Relaxed structures from a DFT study of SiMe3(NMe2) adsorbed on Si(111), with one OH on each top Si atom

They can include metastable forms and reference structures, such as a clean host or a free molecule. Learned potentials proposed many of the starting structures, and made any amorphous part.

A slab (C5H33NO9Si55), relaxed in r2SCAN+rVV10 with the first 27 atoms held:
103
Lattice="11.531 0 0 -5.7655 9.9862 0 0 0 32" pbc="T T F"
H 1.922 1.11 5
H 5.765 1.11 5
H 9.609 1.11 5
H 0 4.439 5
H 3.844 4.439 5
H 7.687 4.439 5
H -1.922 7.768 5
H 1.922 7.768 5
H 5.765 7.768 5
Si 1.922 1.11 6.495
Si 5.766 1.11 6.495
Si 9.609 1.11 6.495
Si 0 4.438 6.495
Si 3.844 4.438 6.495
Si 7.687 4.438 6.495
Si -1.922 7.767 6.495
Si 1.922 7.767 6.495
Si 5.766 7.767 6.495
Si 0 0 7.28
Si 3.844 0 7.28
Si 7.687 0 7.28
Si -1.922 3.329 7.28
Si 1.922 3.329 7.28
Si 5.766 3.329 7.28
Si -3.844 6.657 7.28
Si 0 6.657 7.28
Si 3.844 6.657 7.28
Si 0.003 0.007 9.633
Si 7.686 0.009 9.625
Si 1.926 3.338 9.631
Si 5.779 3.34 9.631
Si 9.608 3.32 9.629
Si 0.013 6.642 9.621
Si 3.845 6.653 9.637
Si 7.669 6.663 9.639
Si -1.935 9.975 9.611
Si 0.007 2.227 10.423
Si 3.858 2.209 10.357
Si 7.689 2.22 10.445
Si -1.927 5.548 10.372
Si -3.849 8.881 10.443
Si -0.008 8.868 10.356
Si 3.841 8.88 10.395
Si 1.933 5.549 10.457
Si 5.756 5.548 10.469
Si 3.875 2.184 12.681
Si -1.925 5.516 12.706
Si -0.023 8.833 12.684
Si 3.826 8.859 12.739
Si 0.024 2.208 12.782
Si 7.695 2.192 12.817
Si 1.938 5.527 12.834
Si -3.855 8.869 12.814
Si 5.747 5.525 12.852
Si 5.76 1.032 13.507
Si 1.974 1.123 13.545
Si 9.643 1.073 13.547
Si -0.018 4.43 13.547
Si -1.923 7.713 13.51
Si 1.888 7.776 13.525
Si 3.836 4.334 13.597
Si 7.709 4.426 13.554
Si 5.732 7.767 13.566
O 5.734 0.756 15.16
O 9.716 0.91 15.213
O 2.098 1.205 15.209
O 3.774 3.908 15.19
O -0.117 4.397 15.22
O 7.815 4.4 15.226
O -1.863 7.517 15.178
O 5.663 7.787 15.238
O 1.778 7.86 15.19
H 2.516 2.032 15.493
H 1.497 8.726 15.513
H 8.062 5.244 15.622
H -0.337 5.254 15.605
H 5.391 8.636 15.605
H 5.72 1.533 15.732
H 9.91 1.727 15.687
H -1.82 8.339 15.678
H 3.817 4.498 16.011
H 6.175 3.214 16.618
H 6.4 6.262 17.038
H 2.409 6.546 17.049
H 1.762 4.226 17.229
H 4.076 7.029 17.313
H 5.03 2.225 17.58
C 5.82 2.979 17.626
N 3.69 4.983 17.626
C 3.279 6.388 17.689
H 2.876 3.06 17.948
C 2.564 4.106 17.964
C 6.434 5.94 18.081
H 6.657 2.555 18.186
H 7.448 5.596 18.304
Si 5.221 4.566 18.404
H 3.018 6.699 18.712
H 6.241 6.818 18.703
H 2.156 4.326 18.96
C 4.966 4.328 20.243
H 4.314 3.478 20.457
H 5.92 4.144 20.744
H 4.52 5.214 20.703

A slab (C5H33NO9Si55), relaxed in r2SCAN+rVV10 with the first 27 atoms held:
103
Lattice="11.531 0 0 -5.7655 9.9862 0 0 0 32" pbc="T T F"
H 1.922 1.11 5
H 5.765 1.11 5
H 9.609 1.11 5
H 0 4.439 5
H 3.844 4.439 5
H 7.687 4.439 5
H -1.922 7.768 5
H 1.922 7.768 5
H 5.765 7.768 5
Si 1.922 1.11 6.495
Si 5.766 1.11 6.495
Si 9.609 1.11 6.495
Si 0 4.438 6.495
Si 3.844 4.438 6.495
Si 7.687 4.438 6.495
Si -1.922 7.767 6.495
Si 1.922 7.767 6.495
Si 5.766 7.767 6.495
Si 0 0 7.28
Si 3.844 0 7.28
Si 7.687 0 7.28
Si -1.922 3.329 7.28
Si 1.922 3.329 7.28
Si 5.766 3.329 7.28
Si -3.844 6.657 7.28
Si 0 6.657 7.28
Si 3.844 6.657 7.28
Si 0.004 0.006 9.627
Si 7.684 0.007 9.631
Si 1.91 3.343 9.626
Si 5.775 3.341 9.626
Si 9.61 3.325 9.625
Si 3.841 6.649 9.638
Si 0.019 6.66 9.639
Si 7.671 6.656 9.632
Si -1.917 9.969 9.613
Si 3.842 2.213 10.322
Si -0.001 2.221 10.425
Si 7.689 2.225 10.427
Si -1.92 5.553 10.37
Si -3.84 8.878 10.41
Si 0.003 8.88 10.434
Si 3.845 8.877 10.389
Si 1.931 5.546 10.477
Si 5.756 5.548 10.463
Si 3.84 2.188 12.63
Si -1.924 5.522 12.702
Si 3.848 8.85 12.729
Si 0.002 2.195 12.786
Si 7.683 2.202 12.789
Si 5.745 5.519 12.843
Si -3.835 8.857 12.764
Si 0.002 8.864 12.8
Si 1.936 5.513 12.867
Si 1.958 1.098 13.509
Si 5.724 1.117 13.522
Si 9.606 1.063 13.535
Si 7.708 4.427 13.546
Si -1.921 7.712 13.525
Si 5.769 7.764 13.544
Si 3.849 4.31 13.601
Si -0.036 4.415 13.551
Si 1.939 7.763 13.562
O 9.598 0.877 15.203
O 2.066 1.093 15.176
O 5.593 1.191 15.187
O 3.88 3.828 15.184
O -0.17 4.353 15.218
O 7.803 4.393 15.217
O -1.939 7.489 15.191
O 1.98 7.797 15.235
O 5.788 7.793 15.214
H 2.422 1.92 15.529
H 5.223 2.041 15.471
H -0.473 5.178 15.616
H 7.966 5.255 15.617
H 2.151 8.672 15.606
H 5.708 8.675 15.597
H 9.584 1.702 15.7
H -1.956 8.302 15.709
H 3.788 4.4 16.035
H 1.762 5.8 16.811
H 3.793 6.939 16.766
H 6.336 3.707 17.172
H 3.837 1.731 17.252
H 1.624 4.157 17.443
H 5.268 6.235 17.416
N 3.563 4.994 17.52
C 2.103 5.124 17.598
C 4.193 6.319 17.569
C 3.539 2.118 18.228
C 6.123 3.753 18.243
H 2.448 2.118 18.275
H 4.005 6.828 18.526
Si 4.294 3.785 18.591
H 6.637 4.627 18.649
H 1.777 5.533 18.564
H 6.571 2.869 18.705
H 3.892 1.4 18.974
C 3.971 4.241 20.377
H 2.905 4.224 20.614
H 4.35 5.238 20.613
H 4.466 3.536 21.048

A slab (C5H33NO9Si55), relaxed in r2SCAN+rVV10 with the first 27 atoms held:
103
Lattice="11.531 0 0 -5.7655 9.9862 0 0 0 32" pbc="T T F"
H 1.922 1.11 5
H 5.765 1.11 5
H 9.609 1.11 5
H 0 4.439 5
H 3.844 4.439 5
H 7.687 4.439 5
H -1.922 7.768 5
H 1.922 7.768 5
H 5.765 7.768 5
Si 1.922 1.11 6.495
Si 5.766 1.11 6.495
Si 9.609 1.11 6.495
Si 0 4.438 6.495
Si 3.844 4.438 6.495
Si 7.687 4.438 6.495
Si -1.922 7.767 6.495
Si 1.922 7.767 6.495
Si 5.766 7.767 6.495
Si 0 0 7.28
Si 3.844 0 7.28
Si 7.687 0 7.28
Si -1.922 3.329 7.28
Si 1.922 3.329 7.28
Si 5.766 3.329 7.28
Si -3.844 6.657 7.28
Si 0 6.657 7.28
Si 3.844 6.657 7.28
Si 0.004 0.005 9.627
Si 7.683 0.007 9.631
Si 1.91 3.342 9.626
Si 5.776 3.341 9.625
Si 9.61 3.325 9.625
Si 3.841 6.648 9.638
Si 0.019 6.66 9.639
Si 7.671 6.655 9.632
Si -1.916 9.968 9.613
Si 3.842 2.212 10.319
Si -0.001 2.221 10.425
Si 7.689 2.224 10.428
Si -1.921 5.552 10.371
Si -3.84 8.877 10.409
Si 0.003 8.879 10.436
Si 3.845 8.876 10.387
Si 1.931 5.545 10.477
Si 5.755 5.547 10.464
Si 3.84 2.186 12.626
Si -1.925 5.521 12.704
Si 3.848 8.849 12.727
Si 0.002 2.194 12.786
Si 7.683 2.202 12.789
Si 5.744 5.518 12.845
Si -3.836 8.856 12.762
Si 0.002 8.862 12.803
Si 1.936 5.511 12.867
Si 1.959 1.097 13.507
Si 5.724 1.117 13.522
Si 9.606 1.062 13.534
Si 7.707 4.426 13.549
Si -1.923 7.711 13.526
Si 5.769 7.764 13.544
Si 3.848 4.307 13.599
Si -0.036 4.414 13.552
Si 1.941 7.761 13.563
O 9.598 0.871 15.202
O 2.068 1.091 15.174
O 5.589 1.198 15.186
O 3.88 3.817 15.181
O -0.169 4.352 15.219
O 7.799 4.392 15.22
O -1.944 7.489 15.192
O 1.988 7.795 15.236
O 5.786 7.799 15.214
H 2.434 1.914 15.526
H 5.215 2.049 15.463
H -0.468 5.177 15.617
H 7.97 5.254 15.618
H 2.168 8.668 15.606
H 5.704 8.682 15.593
H 9.583 1.696 15.702
H -1.969 8.301 15.71
H 3.785 4.384 16.037
H 1.779 5.808 16.802
H 3.828 6.915 16.766
H 3.853 1.693 17.243
H 6.335 3.679 17.212
H 5.294 6.177 17.398
H 1.61 4.175 17.452
N 3.566 4.972 17.517
C 2.108 5.133 17.596
C 4.223 6.284 17.564
H 2.418 2.101 18.191
C 3.51 2.089 18.201
C 6.102 3.706 18.28
H 4.058 6.794 18.524
Si 4.267 3.748 18.592
H 1.792 5.56 18.558
H 6.531 2.807 18.732
H 6.617 4.566 18.713
H 3.815 1.371 18.967
C 3.907 4.192 20.375
H 2.836 4.162 20.59
H 4.271 5.191 20.624
H 4.396 3.487 21.051

A slab (C5H33NO9Si55), relaxed in r2SCAN+rVV10 with the first 27 atoms held:
103
Lattice="11.531 0 0 -5.7655 9.9862 0 0 0 32" pbc="T T F"
H 1.922 1.11 5
H 5.765 1.11 5
H 9.609 1.11 5
H 0 4.439 5
H 3.844 4.439 5
H 7.687 4.439 5
H -1.922 7.768 5
H 1.922 7.768 5
H 5.765 7.768 5
Si 1.922 1.11 6.495
Si 5.766 1.11 6.495
Si 9.609 1.11 6.495
Si 0 4.438 6.495
Si 3.844 4.438 6.495
Si 7.687 4.438 6.495
Si -1.922 7.767 6.495
Si 1.922 7.767 6.495
Si 5.766 7.767 6.495
Si 0 0 7.28
Si 3.844 0 7.28
Si 7.687 0 7.28
Si -1.922 3.329 7.28
Si 1.922 3.329 7.28
Si 5.766 3.329 7.28
Si -3.844 6.657 7.28
Si 0 6.657 7.28
Si 3.844 6.657 7.28
Si 0.004 0.006 9.629
Si 7.682 0.002 9.624
Si -1.92 3.325 9.627
Si 1.912 3.341 9.627
Si 5.777 3.342 9.625
Si 3.845 6.646 9.637
Si 0.014 6.655 9.637
Si 7.674 6.66 9.635
Si -1.922 9.973 9.615
Si 3.846 2.216 10.332
Si 0 2.222 10.43
Si 7.69 2.218 10.415
Si -1.924 5.551 10.383
Si -3.842 8.88 10.423
Si -0.001 8.877 10.418
Si 3.843 8.876 10.382
Si 1.931 5.546 10.468
Si 5.762 5.548 10.465
Si 3.848 2.196 12.645
Si -1.929 5.521 12.721
Si 3.835 8.849 12.72
Si 0.003 2.198 12.792
Si 7.683 2.187 12.77
Si 5.761 5.522 12.848
Si -3.84 8.866 12.783
Si -0.007 8.856 12.776
Si 1.936 5.514 12.852
Si 1.964 1.112 13.522
Si 5.731 1.1 13.517
Si 9.607 1.059 13.531
Si -1.924 7.716 13.532
Si 5.753 7.771 13.539
Si 3.855 4.332 13.594
Si -0.03 4.42 13.554
Si 7.712 4.396 13.552
Si 1.924 7.759 13.551
O 9.6 0.865 15.197
O 2.094 1.142 15.188
O 5.628 1.103 15.185
O 3.878 3.882 15.19
O 7.803 4.25 15.213
O -0.143 4.373 15.222
O -1.911 7.524 15.199
O 1.934 7.781 15.224
O 5.714 7.804 15.209
H 2.489 1.967 15.502
H 5.336 1.955 15.536
H -0.392 5.216 15.619
H 1.999 8.663 15.608
H 5.534 8.671 15.59
H 9.577 1.688 15.699
H 7.886 5.072 15.708
H -1.907 8.346 15.702
H 3.865 4.477 16.001
H 6.406 6.193 16.779
H 3.765 7.799 16.91
H 1.667 4.337 17.044
H 1.976 6.067 17.169
H 3.381 2.746 17.526
C 2.167 5.104 17.642
N 3.61 4.836 17.676
C 6.365 5.854 17.816
H 6.707 4.818 17.87
C 3.953 7.746 17.983
H 4.93 3.272 18.194
C 3.859 3.483 18.179
H 4.68 8.521 18.241
Si 4.624 6.072 18.441
H 7.059 6.467 18.398
H 3.023 7.975 18.509
H 1.716 5.098 18.646
H 3.462 3.336 19.193
C 4.577 5.857 20.302
H 5.048 4.925 20.622
H 3.553 5.862 20.683
H 5.11 6.676 20.791

A slab (C5H33NO9Si55), relaxed in r2SCAN+rVV10 with the first 27 atoms held:
103
Lattice="11.531 0 0 -5.7655 9.9862 0 0 0 32" pbc="T T F"
H 1.922 1.11 5
H 5.765 1.11 5
H 9.609 1.11 5
H 0 4.439 5
H 3.844 4.439 5
H 7.687 4.439 5
H -1.922 7.768 5
H 1.922 7.768 5
H 5.765 7.768 5
Si 1.922 1.11 6.495
Si 5.766 1.11 6.495
Si 9.609 1.11 6.495
Si 0 4.438 6.495
Si 3.844 4.438 6.495
Si 7.687 4.438 6.495
Si -1.922 7.767 6.495
Si 1.922 7.767 6.495
Si 5.766 7.767 6.495
Si 0 0 7.28
Si 3.844 0 7.28
Si 7.687 0 7.28
Si -1.922 3.329 7.28
Si 1.922 3.329 7.28
Si 5.766 3.329 7.28
Si -3.844 6.657 7.28
Si 0 6.657 7.28
Si 3.844 6.657 7.28
Si 0.01 0.014 9.626
Si 7.677 0.013 9.628
Si 1.907 3.332 9.635
Si 5.779 3.327 9.636
Si 9.61 3.318 9.638
Si 3.843 6.646 9.615
Si 0.004 6.665 9.629
Si 7.682 6.66 9.623
Si -1.921 9.983 9.626
Si 3.846 8.875 10.336
Si 3.84 2.223 10.382
Si -1.923 5.548 10.382
Si 5.764 5.549 10.415
Si 1.924 5.553 10.422
Si -3.842 8.876 10.413
Si 0 8.881 10.43
Si -0.004 2.219 10.468
Si 7.696 2.218 10.468
Si 3.834 2.193 12.719
Si -1.931 5.522 12.719
Si 3.847 8.857 12.651
Si 1.926 5.539 12.782
Si 5.757 5.529 12.771
Si -3.849 8.845 12.767
Si 0.002 8.857 12.793
Si -0.008 2.194 12.853
Si 7.698 2.188 12.852
Si -0.012 4.445 13.538
Si 3.842 4.388 13.53
Si 7.686 4.434 13.549
Si -1.926 7.718 13.529
Si 1.963 7.77 13.523
Si 5.731 7.757 13.515
Si 9.615 1.008 13.601
Si 1.945 1.067 13.551
Si 5.731 1.094 13.553
O 9.629 0.561 15.198
O 2.041 0.911 15.211
O 5.614 1.05 15.221
O 3.861 4.195 15.197
O -0.049 4.483 15.207
O 7.692 4.462 15.222
O -1.937 7.527 15.196
O 5.636 7.749 15.184
O 2.091 7.799 15.19
H 2.487 8.623 15.505
H 5.356 8.599 15.548
H 5.353 1.892 15.613
H 7.754 5.347 15.601
H -0.227 5.352 15.587
H 2.114 1.73 15.713
H 3.875 5.017 15.7
H -1.967 8.35 15.696
H 9.592 1.159 16.007
H 0.581 2.811 16.736
H -2.009 4.489 16.889
H 7.366 1.063 17.062
H 7.705 2.789 17.171
H 3.283 9.435 17.551
N 9.319 1.534 17.681
C 7.881 1.827 17.651
C 0.557 2.5 17.782
H 0.886 1.461 17.857
C -1.817 4.44 17.961
C 9.547 0.181 18.194
H -1.076 5.205 18.211
H 4.848 9.936 18.201
H 1.27 3.119 18.333
Si -1.171 2.758 18.427
H 8.791 4.688 18.49
H 7.436 1.836 18.657
H 9.156 0.05 19.212
C -1.203 2.562 20.29
H -0.757 1.619 20.614
H 9.309 2.602 20.682
H -0.639 3.369 20.765

The free adsorbate (C5H15NSi), relaxed in r2SCAN+rVV10:
22
C5H15NSi
Si 0.609 -0.176 0.116
C 1.164 -1.784 -0.659
H 1.209 -1.701 -1.747
H 2.162 -2.048 -0.3
H 0.505 -2.619 -0.414
C 1.849 1.171 -0.259
H 2.85 0.837 0.026
H 1.647 2.091 0.293
H 1.87 1.411 -1.324
C 0.505 -0.418 1.974
H 0.189 0.499 2.477
H 1.469 -0.712 2.399
H -0.216 -1.199 2.23
C -2.028 -0.651 -0.488
N -0.917 0.277 -0.571
C -1.37 1.652 -0.574
H -1.673 -1.682 -0.508
H -2.704 -0.517 -1.341
H -2.626 -0.517 0.428
H -0.529 2.336 -0.688
H -1.911 1.927 0.346
H -2.054 1.824 -1.414
